Computed values

Within ωB97X-D3(BJ), gaseous SnCl2(CO)⁺ (doublet, cation of: carbonyldichlorotin) is found to have a zero-point energy of 0.248 eV, a lowest harmonic wavenumber of 57 cm-1 and a highest harmonic wavenumber of 2348 cm-1.
Within ωB97X-D3(BJ), gaseous Rh(MeCp)(C2H4)2⁻ (doublet, anion of: bis(ethylene)(methylcyclopentadienyl)rhodium) (remark: the ion is at best metastable) is found to have a zero-point energy of 5.880 eV.